BaPtZn3 (Cmcm) / DFT-r2SCAN / free-carrier plasma frequency: 3.70 eV / v_F,rms: 5.19 ×10⁵ m/s / ρλ: 20.6 ×10⁻¹⁶ Ω m² / lowest free-carrier plasma energy: 2.29 eV / ω_p,max: 4.66 eV / ρ_0λ along the best axis: 14.1 ×10⁻¹⁶ Ω m²
ZrTiInN (P-3m1) / DFT-r2SCAN / free-carrier plasma frequency: 2.84 eV / v_F,rms: 3.33 ×10⁵ m/s / ρλ: 23.3 ×10⁻¹⁶ Ω m² / lowest free-carrier plasma energy: 2.15 eV / ω_p,max: 3.14 eV / ρ_0λ along the best axis: 18.9 ×10⁻¹⁶ Ω m²